First-principles data

When a Zn atom (bonded to 4 O at 1.94 to 2.04 Å) (the lower in coupling of 2 such) in amorphous In-Ga-Zn oxide (In:Ga:Zn = 1:3:6) (defect-free, quenched sample 6) is calculated with HSE06 on r2SCAN geometries (remark: such values missed their lab check; a learned potential made the glass), the ⁶⁷Zn quadrupolar coupling constant C_Q is -9.1 MHz.
When a Zn atom (bonded to 2 O and 1 H; to 4 O without the defect; 1.73 Å from the defect) at interstitial H (charge -1; as H on metal; nearest metals Zn at 1.7 Å, Zn at 1.7 Å, Zn at 1.9 Å, Zn at 3.1 Å and Zn at 3.2 Å) in a-In-Zn-O (cation ratio In:Zn = 1:5) is calculated with r²SCAN (remark: such values missed their lab check; a learned potential made the glass; usually not the lowest form at this charge), the ⁶⁷Zn quadrupolar coupling constant C_Q is 46.8 MHz and the quadrupole asymmetry parameter η is 0.89.